DFT results

When Cs$_3$TaSe$_4$ (Pnma, orthorhombic) (calculated at 300 K) is calculated with r2SCAN+rVV10, the 3rd-order/2nd-order force ratio in percent for thermal displacements with classical statistics is 22, the 4ph percentage of the scattering rate of heat-carrying modes is 25 and the coherence contribution to lattice thermal conductivity in percent is 57.